Task: estimate the PBEsol on HSE06 geometries result for substitutional W on the Si site (W$_{\mathrm{Si}}$) in beta-SiC (3C polytype, charge +1, spin 1/2, about D2d symmetry, nucleus: Si with 4 C at 1.88 to 1.89 Å, 5.34 Å from the atom with the most spin, mean of 8 alike) (remark: not a gapped ground state in this method).
Answer: net unpaired spin inside the atomic Voronoi polyhedron 0.002 electrons